Calculated properties

Task: estimate the r2SCAN+rVV10 with PBEsol's Born charges and ε∞ result for perovskite BaTiO3 with 6 Ba replaced by Nd and 6 Ti by Al in a supercell of 8 formula units (one quasi-random cell, stress-free, space group Ama2, pseudocubic axes a ≤ b ≤ c, single domain at 0 K and fixed strain) (remark: this method missed its lab check).
Answer: mean zero-frequency dielectric permittivity ε(0) 32.9, a-axis static dielectric constant 36.6, zero-frequency dielectric constant for E ∥ b 31.0 and εc(0) 31.0

Q: What does DFT-r2SCAN give for tetragonal (P42/nmc) Hf0.5Zr0.5O2 with Tm on 6.25% of the cation sites and compensating vacancies on 1.56% of the O sites (stress-free, one quasi-random Hf15Zr15Tm2O63 cell) (remark: the same calculation in r2SCAN+rVV10 missed its lab check)?
A: The mean strain-clamped static permittivity, electronic plus ionic is 58.9, the lowest principal static κ at fixed strain is 20.2, the intermediate principal component of the static permittivity tensor (clamped) is 65.9 and the highest principal static relative permittivity at constant strain is 90.6.

Task: estimate the DFT-r2SCAN result for Gd-substituted polar orthorhombic Hf0.25Zr0.75O2 with Gd on 6.25% of cation sites and 1.56% of the O sites vacant to compensate it (cell and ions relaxed to zero stress, single Zr23Hf7Gd2O63 SQS cell).
Answer: mean strain-clamped static permittivity, electronic plus ionic 25.1, static dielectric tensor component ε11 at fixed strain, with 1 along the long axis a 21.4, constant-strain static dielectric constant, b-axis component 26.4 and clamped static relative permittivity along the polar axis c 27.4

Task: estimate the DFT-r2SCAN result for monoclinic ZrO2, space group P21/c, with Ca on 6.25% and Mo on 6.25% of cation sites (cell and ions relaxed to zero stress, single Zr28Ca2Mo2O64 SQS cell).
Answer: mean strain-clamped static permittivity, electronic plus ionic 22.2, lowest principal static κ at fixed strain 17.7, intermediate principal component of the static permittivity tensor (clamped) 23.8 and highest principal static relative permittivity at constant strain 25.2